DFT results

- free pair of neutral niobium and silver atoms, lowest electronic state found: scalar-relativistic r2SCAN energy of the next electron configuration found above the lowest (0.3 Å apart) 0.36 eV, energy of the next electron configuration found above the lowest (0.35 Å apart) 0.42 eV, energy of the next electron configuration found above the lowest (0.4 Å apart) 0.41 eV, energy of the next electron configuration found above the lowest (0.45 Å apart) 0.01 eV, energy of the next electron configuration found above the lowest (0.5 Å apart) 0.15 eV, energy of the next electron configuration found above the lowest (0.6 Å apart) 0.55 eV
- free pair of neutral arsenic and strontium atoms, lowest electronic state found: scalar-relativistic r2SCAN energy of the next electron configuration found above the lowest (1.2 Å apart) 0.38 eV, energy of the next electron configuration found above the lowest (1.3 Å apart) 0.81 eV, energy of the next electron configuration found above the lowest (2.2 Å apart) 0.58 eV, energy of the next electron configuration found above the lowest (2.4 Å apart) 0.04 eV